Simulation summary

Crystal  Case  Method  Remark  Result
amorphous InGaZnO4 (cooled at 3 K/ps)  In atom (bonded to 5 O; 2.57 Å from the defect) at an O vacancy (charge +2; the missing O was bonded to 2 In and 1 Ga; nearest metals In at 2.5 Å, In at 2.6 Å, Ga at 2.6 Å, Ga at 3.2 Å and Zn at 3.2 Å)  r²SCAN  not checked against measurements; a learned potential made the glass; without the cell's charged background, about 0.2 eV higher per unit of positive charge; with the core hole its sign may differ  initial-state In 1s core-level binding energy shift relative to the In average in the defect-free film 0.29 eV; initial-state In 1s core-level binding energy shift relative to the same atom in the defect-free structure 0.30 eV
CCHCHCC(CHC)CHO on the (10-15) surface of ruthenium  -  optB88-vdW//rev-vdW-DF2  the same calculation in rev-vdW-DF2 missed its lab check  reaction energy to form it from the gases CH4, H2O and H2 7.70 eV
non-crystalline In-Zn oxide of metal composition In:Zn = 1:5  Zn atom (with a share of the trapped electrons; neighbours O at 1.92, 1.94 and 1.98 Å; nearest metal Zn at 2.69 Å; 2.18 Å from the defect) at an O vacancy (charge 0; the missing O was bonded to 3 In and 2 Zn; nearest metals In at 1.5 Å, Zn at 2.2 Å, Zn at 2.3 Å, In at 2.6 Å and In at 2.6 Å)  r²SCAN  such values missed their lab check; a learned potential made the glass; the sign means little, as η is near 1  nuclear quadrupole coupling constant C_Q of ⁶⁷Zn 17.5 MHz; EFG asymmetry parameter η 0.83
gas-phase dissociative electron attachment e⁻ + SiMe2(SH) → SiMe2 + SH⁻  -  r2SCAN-D4//ωB97X-D3(BJ)  not checked against measurements  reaction threshold energy from thermochemistry at 0 K 0.93 eV
low-quartz SiO2 (0001) surface capped with F at 9.7 atoms per nm²  etch step (*O)2SiF2 + HF(g) + NH3(g) → (*O)SiF3 + *OH + NH3(g) (HF breaking the Si-O back bond, with NH3 as the proton's relay), simulation cell of 1.44 nm²  HSE06-D3(BJ)//r2SCAN+rVV10  one edge is a state of the slab's back  theoretical thin-slab bandgap (before the etch step, surface states included) 7.75 eV; slab HOMO energy vs. vacuum before the reaction step -10.34 eV; energy of the lowest unoccupied state of the initial slab, referenced to vacuum -2.59 eV; theoretical band gap E_g of the thin slab after reaction (surface states included, any gas-phase product removed) 7.73 eV; highest occupied energy level of the slab relative to vacuum after the reaction step and removal of any gaseous product -10.38 eV; position of the slab's lowest empty electronic level after the step and loss of any gaseous product (vacuum level set to zero) -2.64 eV
H-covered Si(001)-2×1, with its top layer of Ge  reaction H* + H* → H2(g) (recombinative desorption) with one atom from each of two neighbouring top atoms that aren't dimerised (GeH-H and GeH-H), A = 2.36 nm² per surface cell  HSE06-D3(BJ)//r2SCAN+rVV10 with a CCSD(T) cluster correction  not checked against measurements  energy of reaction to the separated products -0.04 eV; ΔE_r to the adsorbed product state, prior to desorption -0.09 eV; desorption energy of the gaseous product 0.05 eV
rock salt Al0.75Sc0.25N with B on 4.17% of the cation sites  stress-free, one quasi-random Al34Sc12B2N48 cell  r2SCAN+rVV10  -  Al effective coordination number 5.7; average bond length of Al 2.047 Å; Sc effective coordination number 5.8; average bond length of Sc 2.155 Å; B effective coordination number 3.0; average bond length of B 1.501 Å
polar o-phase (Pca21) HfO2 (111) film with 5 layers of metal ions and vacuum on both sides  polar axis along c, 2 H2O adsorbed on each surface per 45 Å² cell  one-shot HSE06 on r2SCAN+rVV10 orbitals and geometries  not checked against measurements  E(parent bulk) − E(monoclinic P21/c bulk) 71.9 meV per cation